Calculated properties

DFT (LDA) run on Cu3Au-type Pt3In finished: N(E) within ~0.2 eV of EF = 0.760 states/eV per atom, average vF = 3.919 10⁵ m/s
DFT-PBE run on In3Ga4N7 in R3m finished: computed band-gap energy = 0.17 eV
GFN1-xTB (tight binding) run on Al3PAs2 in P63mc finished: polycrystalline shear modulus in the Voigt-Reuss-Hill approximation = 31.05 GPa, modulus of elasticity (Hill average) = 80.89 GPa, elastic constant C11 = 113.9 GPa, elastic constant C12 = 52.95 GPa, elastic constant C13 = 36.19 GPa, elastic constant C33 = 137.0 GPa
PBE+rVV10L run on CuIn2Te4 in I-4 finished: N(E) within ~0.2 eV of EF = 0.514 states/eV per atom